DFT results

Li on Si(001) by r2SCAN with HSE06 band edges → electron barrier -0.01 eV, hole barrier 1.12 eV
RuO<sub>2</sub>/GaP(100) Schottky junction by r2SCAN → interface energy -1.42 J/m²
largely disordered Hf3Rh on amorphous Al2O3 with 4.5 O/nm² between them by r2SCAN (remark: a learned potential made the glass) → work function of the parted electrode 3.778 eV
tetragonal ZrO<sub>2</sub>(100) on a HfSiO<sub>4</sub>(101) substrate by r2SCAN+rVV10 → work of separation 2.45 J/m², shortest distance across 2.02 Å, interface dipole -0.22 eV
Pmn21 Cu2ZnSiS4(010) on C2/c Nb2O5(001) by r2SCAN+rVV10 with HSE06 band edges → valence offset (film less substrate) 3.00 eV, conduction offset (film less substrate) 1.59 eV
fcc Co(110) on a SrV<sub>2</sub>O<sub>6</sub>(001) substrate by r2SCAN+rVV10 (remark: this method failed a lab check: work of separation) → work of separation 1.30 J/m²
Zr(0001) contact to V<sub>2</sub>MoO<sub>8</sub>(010) by r2SCAN+rVV10 with HSE06 band edges (remark: this method failed a lab check: a barrier's change between two metals on one substrate) → electron barrier -0.18 eV, hole barrier 2.13 eV
VB<sub>2</sub>/AlSb(001) Schottky junction by r2SCAN with HSE06 band edges (remark: this method failed its lab check) → electron barrier 0.83 eV, hole barrier 0.74 eV